Formula, Space group, System, Method, Result
orthorhombic Ti₂VMn₂Zn₃, "Amm2, orthorhombic", +3% (001) biaxial strain, MACE-MPA-0 (machine-learned potential), "energy relative to the unstrained cell 6.014 meV/atom; mean in-plane stress, positive in tension 2.315 GPa"
tetragonal Pb₃MgSnS₅, "I4mm, tetragonal", +2% (100) biaxial strain, SevenNet-l3i5 (machine-learned potential), "energy relative to the unstrained cell 4.197 meV/atom; mean in-plane stress, positive in tension 1.240 GPa"
GaAlN2, P3m1, +4.5% shear strain between [11-20] and [1-100], LDA, energy relative to the unstrained cell 8.078 meV/atom; shear stress 5.379 GPa
cubic Na₃OI, "Pm-3m, cubic", +2.4% (001) biaxial strain, LDA, "energy relative to the unstrained cell 5.196 meV/atom; mean in-plane stress, positive in tension 1.708 GPa"